baddeleyite-type HfO$_{2}$, Li-Sc pair ($\mathrm{Li_{i}}$–$\mathrm{Sc_{Hf}}$), lowest-energy structure taken separately for each charge | DD-r2SCAN (remark: the supercell may bias an open shell's anisotropy; not checked against measurements) | min eig(P$_{ij}$), elastic dipole tensor, q = +1, E$_{F}$ − E$_{VBM}$ = 0 (positive for expansion) -3.8 eV | elastic dipole tensor, middle principal component, q = +1, E$_{F}$ at VBM, positive if the defect expands the lattice 0.7 eV | P$_{1}$ in the +1 charge state for E$_{F}$ = E$_{v}$ (elastic dipole principal values ordered P$_{1}$ ≥ P$_{2}$ ≥ P$_{3}$, positive for dilatation of the crystal) 9.1 eV
4H-SiC in P63mc, B on Si's site next to Be on Si's site, in its lowest form at each charge | HSE06 hybrid DFT (remark: not checked against measurements) | min eig(P$_{ij}$), elastic dipole tensor, q = -1, E$_{F}$ − E$_{VBM}$ = 0 (positive for expansion) -13.8 eV | elastic dipole tensor, middle principal component, q = -1, E$_{F}$ at VBM, positive if the defect expands the lattice -8.1 eV | P$_{1}$ in the -1 charge state for E$_{F}$ = E$_{v}$ (elastic dipole principal values ordered P$_{1}$ ≥ P$_{2}$ ≥ P$_{3}$, positive for dilatation of the crystal) -3.2 eV